DFT results

| Formula | Space group | System | Functional | Result |
|---|---|---|---|---|
| TaNbN2 | Imm2 | - | r2SCAN | cell length a 2.945 Å; lattice constant b 11.52 Å; c-axis length 5.101 Å; mass density 11.59 g cm⁻³; mean nearest-neighbour distance 2.220 Å |
| Fe3AlO6 | R3 | - | PBE | cell length a 4.975 Å; c-axis length 13.71 Å; mass density 4.924 g cm⁻³; mean nearest-neighbour distance 1.913 Å; shortest Al nearest-neighbour distance 1.886 Å; largest Al–ligand distance in the first coordination shell 1.981 Å |
| Ca5Ni2Ag | I4/mcm | - | PBE | cell length a 7.621 Å; c-axis length 14.61 Å |
| wurtzite SiGe | P63mc | - | PBE | cell length a 3.943 Å; c-axis length 6.512 Å; mass density 3.815 g cm⁻³; mean nearest-neighbour distance 2.419 Å |
| AsSI | Pnma | +1% biaxial strain in the (001) plane | r²SCAN+D3(BJ) | cell length a 8.592 Å; lattice constant b 3.897 Å; c-axis length 9.967 Å; mass density 4.654 g cm⁻³; mean nearest-neighbour distance 2.483 Å; shortest As nearest-neighbour distance 2.260 Å |
| Mg2SnSe2Te | P3m1 | at a pressure of 1.5 GPa | PBE | cell length a 4.079 Å; c-axis length 10.17 Å; mass density 5.132 g cm⁻³; mean nearest-neighbour distance 2.833 Å |
| FeCo7 | Pmm2 | - | PBE | cell length a 2.491 Å; lattice constant b 4.064 Å; c-axis length 8.641 Å; mass density 8.891 g cm⁻³; mean nearest-neighbour distance 2.481 Å |
| V3RhB3 | Cmcm | - | PBE | cell length a 3.121 Å; lattice constant b 8.297 Å; c-axis length 10.85 Å |
| Ba2HgGa2O6 | R-3m | - | PBEsol | cell length a 5.960 Å; c-axis length 18.20 Å; mass density 6.323 g cm⁻³; mean nearest-neighbour distance 1.998 Å |
| BiRuO3 | R3c | biaxial ε_∥ = +3%, (0001) plane | PBEsol | cell length a 5.907 Å; c-axis length 12.05 Å; mass density 9.797 g cm⁻³; mean nearest-neighbour distance 2.132 Å; shortest Bi nearest-neighbour distance 2.410 Å; largest Bi–ligand distance in the first coordination shell 2.451 Å |
| Zn3SSeTe | P3m1 | biaxial ε_∥ = -0.75%, (0001) plane | PBE | cell length a 4.066 Å; c-axis length 10.08 Å; mass density 5.000 g cm⁻³; mean nearest-neighbour distance 2.449 Å; shortest Zn nearest-neighbour distance 2.344 Å; largest Zn–ligand distance in the first coordination shell 2.658 Å |
| Ga5AsSb4 | I-4m2 | -1% biaxial strain in the (110) plane | PBE | cell length a 4.337 Å; c-axis length 30.19 Å; mass density 5.326 g cm⁻³; mean nearest-neighbour distance 2.632 Å; shortest Ga nearest-neighbour distance 2.554 Å; largest Ga–ligand distance in the first coordination shell 2.666 Å |